Computed values

Crystal	Symmetry	Case	Functional	Electron effective mass [m_e]
cubic BAs	F-43m	+1.6% biaxial strain in the (111) plane, other dimensions held	BLYP	0.32